Calculated properties

We ran r2SCAN+D4 on monoclinic HgZn₂Se₃ [Cc] and found that its energy of formation is -0.6 eV/atom.

When tetragonal ordered Hf₀.₅Zr₀.₅ [P4/mmm] is calculated with r2SCAN+rVV10, the energy of formation is 0.1 eV/atom.

We ran r2SCAN on rhombohedral AgZn₂Al [R3̄m] and found that its energy of formation is 0.0 eV/atom.

We ran r2SCAN on PtCu6 [R-3m] and found that its energy of formation is 0.0 eV/atom.

We ran HSE06 on monoclinic Nb₂O₂(Se₂O₅)(SeO₃)₂ [Pc] and found that its energy of formation is -1.4 eV/atom.

We ran r2SCAN on tetragonal Hf₄Ni₄Si₇ [I4/mmm] and found that its energy of formation is -0.7 eV/atom.

When triclinic Ca₁₁Pb(O₂)₆F₁₂ [P1] is calculated with r2SCAN, the energy of formation is -3.1 eV/atom.

We ran r2SCAN+rVV10 on CuMg2AlTe4 [Pmn21] and found that its energy of formation is -0.7 eV/atom.

When orthorhombic Sc₃Mg₂ [Cmcm] is calculated with r2SCAN+rVV10, the energy of formation is 0.0 eV/atom.

We ran r2SCAN on rhombohedral Zn₇Ru(O₂)₈ [R3̄] and found that its energy of formation is -0.8 eV/atom.

When orthorhombic lead cyanamide [Pnma] is calculated with r2SCAN+rVV10, the energy of formation is 0.0 eV/atom.

When monoclinic NiIrGe₂ [P2₁/m] is calculated with r2SCAN, the energy of formation is -0.3 eV/atom.

When monoclinic Hg₂ZnS₃ [Cc] is calculated with r2SCAN+rVV10, the energy of formation is -0.5 eV/atom.

We ran r2SCAN+U on triclinic Sr₁₆AgCo₇Te₈O₄₈ [P1̄] and found that its energy of formation is -2.2 eV/atom.

When tetragonal MgAs₄ [P4₁2₁2] is calculated with r2SCAN+rVV10, the energy of formation is -0.3 eV/atom. In experiments on it, the formation enthalpy is -126 kJ/mol (298 K).

We ran r2SCAN on rhombohedral ordered DySe₀.₅S₀.₅ [R3m] and found that its energy of formation is -2.2 eV/atom.

When triclinic TiSn₁₅H₆₄ [P1] is calculated with rev-vdW-DF2, the energy of formation is 0.3 eV/atom.

When orthorhombic HoNiGa₂ [Cmcm] is calculated with r2SCAN, the energy of formation is -0.7 eV/atom.

When Sc2BiTe [R-3m] is calculated with r2SCAN+rVV10, the energy of formation is -1.1 eV/atom.

When cubic Y₂V₂O₇ [Fd3̄m] is calculated with r2SCAN, the energy of formation is -3.3 eV/atom.

We ran r2SCANh on monoclinic Mg₈Cd₄Zn₄TeS₁₅ [Cm] and found that its energy of formation is -1.3 eV/atom.

When Zn8O2(BO3)3(OH)3 [R32] is calculated with r2SCANh, the energy of formation is -1.8 eV/atom.

When hexagonal RbMo₃Se₃ [P6₃/m] is calculated with r2SCAN, the energy of formation is -0.9 eV/atom.

When orthorhombic CoHPO₃·H₂O [Pca2₁] is calculated with r2SCAN+rVV10, the energy of formation is -1.4 eV/atom.